* amorphous SiO2 with 4.1 OH per nm², band of the Hf-Cl stretch of Cl bonded to Hf (one mode per cell) at the reacting site before the step (O)2HfCl2* + H2O → (O)2HfCl(OH)* + HCl (earlier: HfCl4 binds at O-H and loses Cl as HCl, then the grafted group loses Cl as HCl to another O-H), 1.5 nm² cell: PBEsol (remark: not checked against measurements; one small patch, and a learned potential made the glass; less sure, as it couples to atoms that were held; rough, from few k-points) I_IR per cell (in-plane, x + y) 8.1 km/mol